At the transition-state theory on HSE06-D3(BJ)//r²SCAN+rVV10 level, RuO4 adsorbed on a full inhibitor layer of pivalic acid (bound by tBuCOOH + OH* → C5H9O2* + H2O; 2.8 per nm²), less one molecule per cell, on a-SiO2 (4.1 OH/nm²) (surface cell area 1.45 nm², p = 10 Pa) (remark: not checked against measurements; one patch of a glass that a learned potential made; the slab has a lower form; with estimated vibrations) shows a log10 θ_mol,eq (fractional, non-reactive) at 250 °C of -6.5. At the transition-state theory on optB88-vdW//r²SCAN+rVV10 level, methoxo(methyl)bis(methylcyclopentadienyl)hafnium adsorbed on a full inhibitor layer of acetic acid (bound by AcOH → C2H3O2* + ½ H2; 7.6 per nm²) on clean Ru(0001) (surface cell area 1.57 nm², p = 10 Pa) (remark: not checked against measurements; with estimated vibrations) shows a log10 θ_mol,eq (fractional, non-reactive) at 250 °C of -8.1. According to transition-state theory on HSE06-D3(BJ)//r²SCAN+rVV10, bis(ethylcyclopentadienyl)ruthenium adsorbed on a full inhibitor layer of butyltrihydroxysilane (bound by Si(nBu)(OH)3 + NH2* → SiC4H11O3* + NH3; 3.4 per nm²), less one molecule per cell, on non-crystalline Si3N4 with 4.3 surface NH2 and 4.3 surface NH per square nanometer (surface cell area 1.16 nm², p = 10 Pa) (remark: not checked against measurements; one patch of a glass that a learned potential made; the reference layer relaxed to a lower form; the slab has a lower form; with estimated vibrations) has a log10 θ_mol,eq (fractional, non-reactive) at 250 °C of -2.8. According to transition-state theory on r²SCAN+rVV10, dichlorobis(cyclopentadienyl)hafnium adsorbed on a full inhibitor layer of acetic acid (bound by AcOH → C2H3O2* + ½ H2; 7.4 per nm²) on clean W(110) (surface cell area 1.48 nm², p = 10 Pa) (remark: not checked against measurements; with estimated vibrations) has a log10 θ_mol,eq (fractional, non-reactive) at 250 °C of -9.4.